Relaxed structures from a DFT study of these cases:
- bulk polar (Pca21) Hf0.5Zr0.5O2; ordered alloy, stress-free
- bulk rock-salt TaN; stress-free
- a shorted capacitor of polar (Pca21) Hf0.5Zr0.5O2 (001) between Ta-ended TaN(111) electrodes; 8 cation planes thick, ordered alloy, rock-salt TaN strained to fit the film, abrupt single-domain model

They can include metastable forms, forms that only their symmetry keeps from distorting, and reference structures, such as a clean host or a free molecule. Many lattices were held, and may come from another functional. Learned potentials proposed many of the starting structures, and made any amorphous part.

A periodic stack of film and electrode (24 Hf, 30 N, 99 O, 40 Ta and 24 Zr atoms), relaxed in r2SCAN+rVV10 with its third lattice vector free:
217
Lattice="5.2453 0 0 0.0046 15.1053 0 1.5786 6.8791 31.3311" pbc="T T T"
Hf 0.031 9.939 0.074
O 0.881 6.49 0.68
O 3.53 10.838 0.712
O 3.562 0.856 0.786
O 0.886 1.412 0.758
O 3.481 5.784 0.782
O 0.905 11.545 0.847
O 1.44 3.854 1.082
O 4.182 8.432 1.071
O 1.538 8.895 1.067
O 4.096 13.485 1.083
O 1.474 13.95 1.077
O 4.114 3.43 1.173
Hf 0.25 7.47 2.447
Hf 0.225 2.455 2.464
Zr 2.848 4.769 2.481
Zr 2.873 9.911 2.453
Hf 0.241 12.593 2.47
Zr 2.861 14.897 2.456
O 4.616 0.79 3.239
O 1.993 1.476 3.194
O 4.626 5.816 3.196
O 1.995 6.505 3.155
O 4.634 10.891 3.194
O 1.99 11.561 3.229
O 3.922 3.438 3.722
O 1.266 3.822 3.69
O 3.924 8.502 3.655
O 1.273 8.87 3.657
O 3.919 13.534 3.708
O 1.286 13.928 3.714
Zr 2.534 2.439 5.009
Hf 5.155 4.804 4.991
Zr 2.544 7.497 4.961
Hf 5.173 9.856 4.968
Zr 2.534 12.54 5.021
Hf 5.149 14.879 5.013
O 0.763 1.457 5.718
O 3.396 5.783 5.657
O 0.775 6.507 5.677
O 3.416 10.832 5.675
O 0.784 11.536 5.74
O 3.405 15.849 5.725
O 4.112 3.433 6.243
O 1.465 3.83 6.225
O 4.125 8.482 6.205
O 1.484 8.877 6.207
O 4.114 13.501 6.282
O 1.466 13.913 6.28
Hf 5.481 2.458 7.52
Zr 2.862 4.818 7.503
Hf 5.498 7.521 7.482
Zr 2.873 9.875 7.507
Hf 5.515 12.555 7.554
Zr 2.886 14.871 7.566
O 4.642 5.814 8.179
O 2.01 6.542 8.169
O 4.649 10.856 8.215
O 2.018 11.582 8.244
O 2.014 16.593 8.191
O 4.631 15.875 8.28
O 1.293 3.836 8.741
O 3.945 8.494 8.737
O 1.298 8.891 8.74
O 3.931 3.443 8.751
O 3.961 13.504 8.848
O 1.313 13.923 8.849
Zr 2.546 2.427 10.031
Hf 5.16 4.806 9.991
Zr 2.547 7.516 10.009
Hf 5.178 9.869 10.027
Zr 2.527 12.567 10.127
Hf 5.145 14.85 10.122
O 3.397 5.785 10.663
O 0.77 6.497 10.718
O 3.41 10.833 10.693
O 0.761 16.577 10.706
O 0.789 11.549 10.831
O 3.407 15.848 10.811
O 1.455 3.814 11.242
O 1.477 8.879 11.248
O 4.105 3.45 11.253
O 4.123 8.491 11.253
O 4.104 13.495 11.436
O 1.461 13.938 11.426
Zr 2.821 4.814 12.48
Hf 5.491 7.516 12.514
Zr 2.851 9.915 12.527
Hf 5.45 17.546 12.508
Hf 5.557 12.583 12.707
Zr 2.918 14.873 12.73
O 2.007 6.535 13.163
O 1.989 16.617 13.197
O 4.554 5.868 13.276
O 4.64 10.866 13.27
O 2.067 11.608 13.329
O 4.69 15.859 13.334
O 3.854 3.467 13.749
O 1.305 8.883 13.74
O 1.203 3.829 13.758
O 3.937 8.529 13.756
O 4.026 13.468 14.032
O 1.362 13.963 14.032
Hf 5.025 4.783 15.033
Zr 2.6 7.47 14.998
Hf 5.186 9.827 15.013
Zr 2.431 17.581 15.034
Zr 2.569 12.627 15.345
Hf 5.118 14.842 15.311
O 0.828 6.467 15.59
O 3.351 15.85 15.599
O 0.878 11.499 15.718
O 3.488 5.886 16.001
O 3.686 11.055 16.095
O 0.901 16.413 16.106
O 1.239 3.884 16.248
O 4.131 8.55 16.246
O 1.516 8.837 16.209
O 3.925 18.44 16.214
O 3.965 13.646 16.695
O 1.322 13.827 16.658
Hf 5.567 7.418 17.36
Hf 5.277 12.203 17.465
Zr 2.69 4.597 17.637
Hf 5.338 17.732 17.637
Zr 2.526 15.363 17.674
Zr 2.894 9.631 17.756
O 2.102 17.602 18.128
O 1.854 11.395 18.202
O 4.365 16.029 18.179
O 4.587 4.455 18.316
O 1.453 6.024 18.361
O 3.953 7.536 18.519
O 4.568 10.59 18.54
O 1.306 8.645 18.618
O 5.735 13.175 19.326
Ta 1.788 11.632 20.206
Ta 4.35 16.296 20.206
Ta 1.813 17.739 20.202
Ta 4.351 19.236 20.275
Ta 1.703 5.672 20.37
Ta 4.067 7.229 20.446
Ta 1.659 8.726 20.545
Ta 4.229 10.246 20.494
Ta 1.772 14.768 20.498
Ta 4.155 13.266 20.668
N 5.267 17.767 21.53
N 5.131 5.671 21.589
N 5.292 11.693 21.573
N 5.181 14.878 21.606
N 5.1 8.671 21.686
N 2.513 16.334 21.733
N 2.489 19.281 21.737
N 2.341 13.134 21.825
N 2.401 7.156 21.946
N 2.461 10.187 21.872
Ta 3.394 14.745 22.945
Ta 3.447 11.725 23.006
Ta 5.778 13.211 22.989
Ta 5.805 16.308 23.009
Ta 3.528 17.776 23.013
Ta 5.813 19.252 23.002
Ta 3.476 5.662 23.074
Ta 5.765 7.143 23.1
Ta 3.452 8.623 23.122
Ta 5.796 10.222 23.056
N 1.572 14.739 24.14
N 1.603 5.656 24.243
N 1.574 8.694 24.237
N 1.599 11.736 24.194
N 1.643 17.762 24.171
N 4.088 16.209 24.443
N 4.054 10.221 24.486
N 4.063 13.254 24.452
N 4.06 19.254 24.516
N 4.042 7.165 24.611
Ta 2.214 13.262 25.632
Ta 5.139 14.731 25.64
Ta 2.214 16.235 25.619
Ta 5.131 17.752 25.648
Ta 2.18 7.187 25.708
Ta 5.103 8.749 25.716
Ta 2.185 10.227 25.674
Ta 5.114 11.732 25.671
Ta 2.192 19.242 25.67
Ta 5.108 20.744 25.718
N 3.231 14.731 27.043
N 3.215 8.746 27.078
N 3.2 11.734 27.067
N 5.811 13.196 27.147
N 5.802 16.267 27.126
N 3.201 17.745 27.055
N 3.183 20.726 27.099
N 5.793 7.161 27.19
N 5.821 10.264 27.189
N 5.791 19.233 27.179
Ta 4.981 14.713 28.446
Ta 2.325 16.216 28.434
Ta 2.348 7.188 28.493
Ta 4.977 8.734 28.522
Ta 2.337 10.195 28.498
Ta 4.896 11.754 28.492
Ta 2.335 13.263 28.46
Ta 4.887 17.716 28.464
Ta 2.288 19.26 28.522
Ta 4.946 20.753 28.556
O 5.81 16.246 29.718
O 3.075 11.742 29.806
O 5.876 13.199 29.788
O 3.1 17.706 29.801
O 5.757 19.113 29.8
O 5.803 10.384 29.852
Zr 4.134 19.379 31.24
Zr 4.108 9.21 31.27
Hf 6.725 11.723 31.319
Zr 4.186 14.284 31.304
Hf 6.739 21.844 31.277

A periodic stack of film and electrode (24 Hf, 30 N, 99 O, 40 Ta and 24 Zr atoms), relaxed in r2SCAN+rVV10 with its third lattice vector free:
217
Lattice="5.2453 0 0 0.0046 15.1053 0 -0.8614 -4.5665 31.1757" pbc="T T T"
Zr 2.488 2.706 0.04
Hf 5.091 5.349 0.001
Hf 5.008 10.039 0.002
Zr 2.425 12.701 0.112
O 3.351 1.03 0.717
O 0.737 1.758 0.673
O 3.373 6.131 0.7
O 0.667 11.797 0.681
O 0.77 6.878 0.815
O 3.35 11.113 0.778
O 4.042 3.726 1.034
O 1.383 4.191 1.052
O 3.96 8.701 1.149
O 4.004 13.79 1.139
O 1.334 14.231 1.057
O 1.312 9.244 1.206
Hf 0.118 2.79 2.446
Zr 2.744 0.076 2.508
Zr 2.741 5.193 2.47
Hf 0.167 7.847 2.517
Zr 2.727 10.092 2.526
Hf 0.103 12.79 2.48
O 4.518 1.082 3.144
O 1.89 1.819 3.088
O 1.906 11.89 3.096
O 4.527 6.113 3.151
O 1.888 6.839 3.237
O 4.521 11.123 3.208
O 3.804 3.751 3.643
O 1.161 4.151 3.66
O 3.832 8.759 3.749
O 3.819 13.806 3.7
O 1.162 14.216 3.668
O 1.195 9.202 3.78
Hf 5.033 0.07 4.992
Zr 2.417 2.773 4.979
Hf 5.039 5.122 4.981
Zr 2.41 12.821 5.007
Zr 2.408 7.805 5.078
Hf 5.019 10.136 5.05
O 3.256 1.027 5.598
O 0.639 1.791 5.626
O 3.273 6.063 5.644
O 0.627 6.825 5.698
O 3.244 11.096 5.656
O 0.628 11.868 5.652
O 1.329 -0.884 6.221
O 3.985 3.724 6.204
O 1.341 4.151 6.209
O 3.977 13.797 6.233
O 3.965 8.762 6.29
O 1.316 9.195 6.296
Zr 2.749 0.078 7.52
Hf 0.132 2.78 7.498
Zr 2.752 5.12 7.524
Hf 0.126 12.85 7.526
Hf 0.13 7.82 7.567
Zr 2.748 10.154 7.58
O 4.534 1.052 8.141
O 1.908 1.825 8.116
O 1.905 11.905 8.141
O 4.532 6.087 8.178
O 1.913 6.863 8.157
O 4.541 11.119 8.174
O 3.836 3.729 8.744
O 1.187 4.157 8.745
O 1.187 -0.872 8.758
O 3.84 8.766 8.81
O 1.192 9.197 8.816
O 3.834 13.801 8.764
Hf -0.215 0.064 10.034
Zr 2.416 2.763 10.031
Hf -0.208 5.107 10.034
Zr 2.406 7.812 10.09
Hf -0.225 10.139 10.086
Zr 2.404 12.833 10.061
O 3.253 1.016 10.638
O 3.226 11.075 10.646
O 0.624 1.803 10.65
O 3.253 6.054 10.653
O 0.621 6.839 10.693
O 0.602 11.891 10.657
O 3.963 -1.312 11.29
O 1.311 -0.873 11.293
O 3.976 3.724 11.274
O 1.335 4.153 11.267
O 3.951 8.756 11.338
O 1.311 9.198 11.336
Hf 0.142 2.776 12.529
Zr 2.763 0.058 12.564
Zr 2.756 5.122 12.555
Hf 0.134 7.831 12.593
Zr 2.745 10.158 12.627
Hf 0.122 12.834 12.565
O 1.936 1.834 13.12
O 4.573 11.058 13.123
O 1.935 11.951 13.09
O 4.56 1.039 13.168
O 4.556 6.067 13.17
O 1.922 6.867 13.174
O 3.842 -1.324 13.819
O 1.204 -0.866 13.828
O 3.864 3.726 13.799
O 1.21 4.148 13.788
O 3.852 8.728 13.872
O 1.19 9.197 13.87
Zr 2.454 2.73 15.02
Hf -0.198 5.116 15.037
Hf -0.222 0.062 15.07
Zr 2.396 7.789 15.128
Hf -0.284 10.119 15.114
Zr 2.346 12.844 15.087
O 3.138 11.025 15.449
O 0.541 11.91 15.533
O 3.269 1.009 15.621
O 0.689 1.778 15.667
O 3.288 6.058 15.656
O 0.611 6.837 15.688
O 3.894 -1.339 16.337
O 1.354 4.15 16.314
O 1.21 -0.823 16.431
O 4.011 3.733 16.376
O 1.213 9.196 16.399
O 3.838 8.714 16.483
Hf 0.042 -2.278 17.537
Hf 0.267 2.799 17.512
Zr 2.788 5.005 17.579
Hf 0.17 7.88 17.642
Zr 2.606 10.231 17.562
Zr 2.838 -0.076 17.66
O 4.533 10.941 17.827
O 1.966 12.191 17.851
O 4.212 1.403 18.111
O 1.682 6.587 18.098
O 1.64 1.483 18.456
O 4.345 6.319 18.594
Ta 1.823 -2.8 19.919
Ta 4.47 10.855 19.868
Ta 4.194 1.797 20.076
Ta 1.596 3.255 20.059
Ta 1.702 6.306 20.117
Ta 4.231 -1.297 20.249
Ta 1.564 0.313 20.229
Ta 4.184 4.816 20.178
Ta 1.704 9.316 20.234
Ta 4.173 7.772 20.28
N 0.021 -2.845 21.282
N -0.002 6.262 21.348
N -0.137 9.357 21.329
N -0.191 0.315 21.401
N -0.158 3.266 21.359
N 2.397 -1.219 21.527
N 2.471 10.862 21.506
N 2.418 1.791 21.579
N 2.381 4.738 21.553
N 2.368 7.77 21.629
Ta 3.481 -2.761 22.729
Ta 0.53 -1.294 22.718
Ta 3.404 6.256 22.743
Ta 3.451 9.321 22.742
Ta 0.547 10.844 22.738
Ta 3.433 0.262 22.796
Ta 0.533 1.799 22.792
Ta 0.494 4.748 22.795
Ta 0.518 7.795 22.753
Ta 3.462 3.278 22.859
N 1.606 -2.762 23.881
N 1.567 0.263 23.906
N 1.578 6.272 23.918
N 1.572 9.306 23.887
N 1.559 3.286 24
N 4.04 -1.262 24.224
N 4.045 7.798 24.207
N 4.026 10.815 24.186
N 4.008 1.767 24.303
N 3.999 4.804 24.303
Ta 2.168 -1.245 25.323
Ta 2.182 7.806 25.34
Ta 2.169 10.827 25.343
Ta -0.14 -2.792 25.358
Ta -0.148 0.255 25.369
Ta 2.133 1.767 25.441
Ta -0.146 6.307 25.411
Ta -0.13 9.329 25.366
Ta -0.181 3.296 25.493
Ta 2.133 4.803 25.461
N 3.174 -2.798 26.788
N 3.203 0.222 26.803
N 3.213 6.324 26.824
N 3.194 9.352 26.8
N 0.549 -1.285 26.865
N 0.56 7.829 26.888
N 0.546 10.827 26.885
N 0.502 1.789 26.957
N 3.119 3.284 26.97
N 0.518 4.757 26.995
Ta 2.322 -1.301 28.138
Ta -0.346 -2.78 28.186
Ta -0.321 0.212 28.181
Ta -0.307 6.34 28.211
Ta 2.353 7.86 28.156
Ta -0.319 9.341 28.188
Ta 2.281 10.839 28.197
Ta 2.294 1.695 28.286
Ta -0.421 3.263 28.366
Ta 2.294 4.856 28.369
O 3.136 -2.789 29.527
O 0.593 -1.302 29.482
O 3.194 0.089 29.474
O 3.251 6.47 29.48
O 0.655 7.886 29.455
O 0.42 -4.284 29.555
O 0.492 1.613 29.615
O 3.161 9.4 29.585
O 0.417 4.879 29.675
Zr 1.681 3.168 30.914
Hf 4.173 -4.438 31.137
